Calculated properties

adlayer of oxygen atoms on the Si/Ti-terminated (131) facet of TiSi2 in the C54 structure (unit cell with a < b < c), 1.11 nm² cell by RPBE//rev-vdW-DF2 (remark: not checked against measurements; the surface itself rearranges) -> mean formation energy per adsorbate at 8.1 per nm², against O2(g) -3.52 eV, mean formation energy per adsorbate at 10.9 per nm², against O2(g) -3.41 eV
adlayer of acac on Si-terminated IrSi(011) (axes b < a < c), 1.57 nm² cell, acac: acetylacetonate by rev-vdW-DF2 (remark: not checked against measurements) -> average formation energy per adsorbate at a coverage of 0.6 nm⁻², relative to gas-phase CH4, H2O and H2 3.46 eV, average formation energy per adsorbate at a coverage of 1.3 nm⁻², relative to gas-phase CH4, H2O and H2 3.43 eV, average formation energy per adsorbate at a coverage of 1.9 nm⁻², relative to gas-phase CH4, H2O and H2 3.48 eV, average formation energy per adsorbate at a coverage of 2.5 nm⁻², relative to gas-phase CH4, H2O and H2 3.55 eV, average formation energy per adsorbate at a coverage of 3.2 nm⁻², relative to gas-phase CH4, H2O and H2 3.99 eV, average formation energy per adsorbate at a coverage of 5.1 nm⁻², relative to gas-phase CH4, H2O and H2 4.74 eV
an adlayer of NH2 on Ru/Si-terminated CsCl-type RuSi(110), 0.97 nm² cell by optB88-vdW//rev-vdW-DF2 (remark: not checked against measurements; at best metastable in rev-vdW-DF2; lies above a mixture of thinner and denser layers in rev-vdW-DF2) -> average formation energy per adsorbate at a coverage of 13.4 nm⁻², relative to gas-phase NH3 and H2 0.16 eV
adlayer of iPr-amd on Ni/Si-terminated NiSi(111), 1.54 nm² cell, iPr-amd: N,N'-diisopropylacetamidinate by rev-vdW-DF2 (remark: not checked against measurements) -> average formation energy per adsorbate at a coverage of 0.6 nm⁻², relative to gas-phase CH4, NH3 and H2 4.61 eV, average formation energy per adsorbate at a coverage of 1.3 nm⁻², relative to gas-phase CH4, NH3 and H2 4.75 eV, average formation energy per adsorbate at a coverage of 1.9 nm⁻², relative to gas-phase CH4, NH3 and H2 5.17 eV, average formation energy per adsorbate at a coverage of 2.6 nm⁻², relative to gas-phase CH4, NH3 and H2 5.88 eV
atomic Cl adlayer on Co/Si-terminated CoSi2(110), 1.21 nm² cell by rev-vdW-DF2 (remark: not checked against measurements) -> mean formation energy per adsorbate at 0.8 per nm², against Cl2(g) -1.96 eV, mean formation energy per adsorbate at 3.3 per nm², against Cl2(g) -1.96 eV, mean formation energy per adsorbate at 4.9 per nm², against Cl2(g) -1.94 eV, mean formation energy per adsorbate at 6.6 per nm², against Cl2(g) -1.94 eV, mean formation energy per adsorbate at 8.2 per nm², against Cl2(g) -1.90 eV, mean formation energy per adsorbate at 9.9 per nm², against Cl2(g) -1.87 eV
PtSi(011) (Si termination, axes b < a < c) with a CH3C adlayer, 1.58 nm² cell by RPBE//rev-vdW-DF2 (remark: not checked against measurements) -> average formation energy per adsorbate at a coverage of 0.6 nm⁻², relative to gas-phase CH4 and H2 3.07 eV
an adlayer of Al(CH3) on Al-terminated Al3Ti(110), 1.4 nm² cell by optB88-vdW//rev-vdW-DF2 (remark: not checked against measurements; at best metastable in rev-vdW-DF2) -> average formation energy per adsorbate at a coverage of 12.1 nm⁻², relative to bulk Al and gas-phase CH4 and H2 0.65 eV, average formation energy per adsorbate at a coverage of 12.9 nm⁻², relative to bulk Al and gas-phase CH4 and H2 0.77 eV
adlayer of RuCp on Ru(10-15), 1.69 nm² cell by r2SCAN+rVV10//rev-vdW-DF2 (remark: not checked against measurements) -> average formation energy per adsorbate at a coverage of 0.6 nm⁻², relative to bulk Ru and gas-phase CH4 and H2 4.30 eV, average formation energy per adsorbate at a coverage of 1.2 nm⁻², relative to bulk Ru and gas-phase CH4 and H2 4.36 eV, average formation energy per adsorbate at a coverage of 1.8 nm⁻², relative to bulk Ru and gas-phase CH4 and H2 4.48 eV, average formation energy per adsorbate at a coverage of 2.4 nm⁻², relative to bulk Ru and gas-phase CH4 and H2 4.56 eV, average formation energy per adsorbate at a coverage of 3.0 nm⁻², relative to bulk Ru and gas-phase CH4 and H2 4.82 eV, average formation energy per adsorbate at a coverage of 3.5 nm⁻², relative to bulk Ru and gas-phase CH4 and H2 5.00 eV
Mo(111) slab with a CH3C adsorbate layer, 1.2 nm² cell by optB88-vdW//rev-vdW-DF2 (remark: a forced packing, past saturation) -> average formation energy per adsorbate at a coverage of 11.6 nm⁻², relative to gas-phase CH4 and H2 2.08 eV
CH3C adlayer on the Si-terminated TiSi(210) surface (b < c < a), 0.97 nm² cell by r2SCAN+rVV10//rev-vdW-DF2 (remark: not checked against measurements; the surface itself rearranges) -> average formation energy per adsorbate at a coverage of 10.3 nm⁻², relative to gas-phase CH4 and H2 2.65 eV
an adlayer of atomic Cl on Pt(111), 1.29 nm² cell by RPBE//rev-vdW-DF2 -> mean formation energy per adsorbate at 10.1 per nm², against Cl2(g) -0.47 eV, mean formation energy per adsorbate at 10.9 per nm², against Cl2(g) -0.37 eV, mean formation energy per adsorbate at 14.8 per nm², against Cl2(g) 0.20 eV
adlayer of acac on Sc/Si-terminated ScSi(010) (axes c < a < b), 1.6 nm² cell, acac: acetylacetonate by rev-vdW-DF2 (remark: not checked against measurements; lies above a mixture of thinner and denser layers in rev-vdW-DF2) -> average formation energy per adsorbate at a coverage of 1.3 nm⁻², relative to gas-phase CH4, H2O and H2 2.19 eV, average formation energy per adsorbate at a coverage of 1.9 nm⁻², relative to gas-phase CH4, H2O and H2 2.13 eV
atomic I adlayer on Al-terminated NiAl(100), 1.0 nm² cell by rev-vdW-DF2 (remark: not checked against measurements) -> mean formation energy per adsorbate at 1.0 per nm², against I2(g) -2.23 eV, mean formation energy per adsorbate at 2.0 per nm², against I2(g) -2.24 eV, mean formation energy per adsorbate at 3.0 per nm², against I2(g) -2.23 eV, mean formation energy per adsorbate at 4.0 per nm², against I2(g) -2.23 eV, mean formation energy per adsorbate at 5.0 per nm², against I2(g) -2.17 eV, mean formation energy per adsorbate at 6.0 per nm², against I2(g) -2.10 eV
an adlayer of SiH3 on Si-terminated HfSi(210) (axes b < c < a), 1.07 nm² cell by rev-vdW-DF2 (remark: not checked against measurements) -> average formation energy per adsorbate at a coverage of 6.5 nm⁻², relative to gas-phase SiH4 and H2 -0.69 eV, average formation energy per adsorbate at a coverage of 8.4 nm⁻², relative to gas-phase SiH4 and H2 -0.36 eV
atomic F adlayer on Si-terminated NiSi2(111), 1.15 nm² cell by RPBE//rev-vdW-DF2 (remark: not checked against measurements; the surface itself rearranges; at best metastable in rev-vdW-DF2; may be far too high, as forms that rebuild the surface were set aside) -> mean formation energy per adsorbate at 15.6 per nm², against F2(g) -3.50 eV
an adlayer of atomic C on Ir(211), 1.09 nm² cell by rev-vdW-DF2 (remark: the surface itself rearranges) -> average formation energy per adsorbate at a coverage of 16.4 nm⁻², relative to gas-phase CH4 and H2 2.26 eV, average formation energy per adsorbate at a coverage of 17.4 nm⁻², relative to gas-phase CH4 and H2 2.33 eV